Simulation summary

Formula; Space group; Theory; Result
CuHg₂GaTeSe₂S; P1; r2SCAN; enthalpy of formation -0.4 eV per atom
PbHg₂ZnTe₄; P-4m2; HSE06; "density 6.741 g/cm³; mean NN distance 2.827 angstrom; lattice parameter along the a axis 4.616 angstrom; c 13.69 angstrom; avg. NN distance at the Pb site (4 neighbors) 3.132 angstrom"